Calculated properties

Nb₈C₂N (space group C2/m, monoclinic); r2SCAN meta-GGA; R at λ = 450 nm 54 %; R at λ = 550 nm 54 %; R at λ = 633 nm 55 %; R at λ = 650 nm 55 %
YNiSi (space group I4₁md, tetragonal); r2SCAN meta-GGA; R at λ = 450 nm 40 %; R at λ = 550 nm 60 %; R at λ = 633 nm 62 %; R at λ = 650 nm 62 %
Ca₄Ag₃In (space group Pmm2, orthorhombic); r2SCAN meta-GGA; R at λ = 450 nm 61 %; R at λ = 550 nm 68 %; R at λ = 633 nm 68 %; R at λ = 650 nm 69 %
Ta₄Pd₃Te₁₆ (space group C2/m, monoclinic); r2SCAN+rVV10; R at λ = 450 nm 41 %; R at λ = 550 nm 44 %; R at λ = 633 nm 48 %; R at λ = 650 nm 49 %
Y₄NiAg₃ (space group P4/mmm, tetragonal); r2SCAN meta-GGA; R at λ = 450 nm 37 %; R at λ = 550 nm 40 %; R at λ = 633 nm 49 %; R at λ = 650 nm 50 %
Cu15ZnAl4 (space group P4/mmm); r2SCAN meta-GGA; R at λ = 450 nm 49 %; R at λ = 550 nm 43 %; R at λ = 633 nm 90 %; R at λ = 650 nm 91 %
La₂NiPt₃P₄ (space group P4̄m2, tetragonal); r2SCAN meta-GGA; R at λ = 450 nm 42 %; R at λ = 550 nm 44 %; R at λ = 633 nm 44 %; R at λ = 650 nm 43 %
LaY₂Ru₂ (space group P4/mbm, tetragonal); r2SCAN meta-GGA; R at λ = 450 nm 57 %; R at λ = 550 nm 57 %; R at λ = 633 nm 58 %; R at λ = 650 nm 57 %
TaNbPd (space group I4mm, tetragonal); r2SCAN meta-GGA; R at λ = 450 nm 57 %; R at λ = 550 nm 60 %; R at λ = 633 nm 63 %; R at λ = 650 nm 63 %
V₆RhAu (space group Pm3̄, cubic); r2SCAN meta-GGA; R at λ = 450 nm 60 %; R at λ = 550 nm 67 %; R at λ = 633 nm 68 %; R at λ = 650 nm 68 %
ScZn₃ (space group Pnma, orthorhombic); r2SCAN meta-GGA; R at λ = 450 nm 53 %; R at λ = 550 nm 60 %; R at λ = 633 nm 59 %; R at λ = 650 nm 59 %
ZrTiZnN (space group Cmcm, orthorhombic); r2SCAN meta-GGA; R at λ = 450 nm 48 %; R at λ = 550 nm 55 %; R at λ = 633 nm 56 %; R at λ = 650 nm 56 %